Task: estimate the HISS result for Mg2Pt in C2/c.
Answer: V/N 17 A^3/atom

Task: estimate the r2SCAN+D3(BJ)-ATM result for WAl in Fd-3m.
Answer: V/N 15 A^3/atom

Task: estimate the PET-OMAD-S (machine-learned potential) result for strontium magnesium germanide (SrMgGe) in Pnma.
Answer: modulus of rigidity (Hill average) 31.60 GPa, isotropic Young's modulus in the Voigt–Reuss–Hill (VRH) scheme 75.21 GPa, Poisson's ratio (Hill) 0.190, longitudinal sound velocity vl (polycrystalline) 4.507 km/s, S-wave velocity of the polycrystalline material 2.787 km/s and θD^el 312.5 K

Task: estimate the r2SCAN meta-GGA result for CuHg2AlSeS3 in Cm.
Answer: highest Γ-point phonon frequency of the simulation cell 408.1 cm⁻¹ and excess enthalpy over a mechanical mixture of I-42m CuHg2AlS4 and I-42m CuHg2AlSe4 2.899 meV per atom

Q: What does r2SCAN meta-GGA give for MnP-type NiSi in Pnma?
A: The longest Ni bond length in the first coordination shell is 2.695 Å.

Task: estimate the PET-MAD-S 1.6 (machine-learned potential) result for Fr2AsOClF4 in I4mm.
Answer: highest Γ-point phonon frequency of the simulation cell 881.8 cm⁻¹

Task: estimate the PET-OMAD-S (machine-learned potential) result for AuGaS2 in Cc.
Answer: enthalpy of formation -0.4 eV per atom

Task: estimate the PET-MAD-S 1.6 (machine-learned potential) result for calcium gold arsenide (CaAuAs) in P-6m2 (+4.5% strain along the [1-100] axis, no transverse cell relaxation) (remark: without LO-TO splitting).
Answer: highest Γ-point phonon frequency 141 cm⁻¹